r2SCAN meta-GGA predicts that Ba₃Ca₅Mg₂NiPt [Imm2, no. 44] has a mean atomic volume of 35 Å³ per atom.
r2SCAN+U predicts that FeSb(P₂O₇)₂ [Pna2₁, no. 33] has a mean atomic volume of 12 Å³ per atom.
r2SCAN meta-GGA predicts that La₄MgW₈O₂₇ [P-3c1, no. 165] has a mean atomic volume of 13 Å³ per atom.
r2SCAN meta-GGA predicts that GaZr2NbO8 [I-42m] has a mean atomic volume of 11 Å³ per atom.